First-principles data

Q: What does optB86b-vdW give for V6RhSi (space group Pm-3)?
A: The electronic density of states near the Fermi level (within about 0.4 eV) is 1.163 states/eV per atom.

Q: What does HSE06@PBE give for YGe2TaO8 (space group I-4m2)?
A: The computed largest spacing between adjacent energy levels near the Fermi level is 5.641 eV and the computed energy gap between occupied and unoccupied states is 5.641 eV.